DFT results

## a-In-Zn-O (cation ratio In:Zn = 5:1), O atom (bonded to 3 In and 1 Zn; 3.48 Å from the defect) at interstitial H (charge -1; as H on metal; nearest metals In at 1.9 Å, In at 1.9 Å, Zn at 2.8 Å, Zn at 2.9 Å and In at 3.1 Å)
r²SCAN results
remark: such values missed their lab check; a learned potential made the glass; usually not the lowest form at this charge; includes a lasting rearrangement of the glass
C_Q(¹⁷O): -2.68 MHz
ηQ: 0.51

## free-standing single layer of 1T-ZrSe2 with one adsorbed fluorine atom
rev-vdW-DF2 results
remark: depends on the cell's size; not checked against measurements
ΔHf(q = 0) vs F2 gas: -2.44 eV

## product complex for the gas-phase ligand-exchange reaction RuF5 + Zn(C2H5)2 → Ru(C2H5)F4 + Zn(C2H5)F, quartet PES
ωB97X-D3(BJ) (ωB97X-V for some structures) results
remark: spin-contaminated
molar entropy at 298 K and 1 bar referenced to the isolated reactants: -147.6 J/(mol K)

## AlN, Cl replacing N (Cl_N), charge +1, spin 1/2, about Cs symmetry, nucleus: Cl with 4 Al at 2.28 to 2.46 Å, part of the defect, 2.46 Å from the atom with the most spin
DD-PBE0 on HSE06 geometries results
remark: the isotropic part lacks core polarization
³⁵Cl isotropic HFCC: -0.46 MHz
b(³⁵Cl) (with A∥ = a + 2b): 0.16 MHz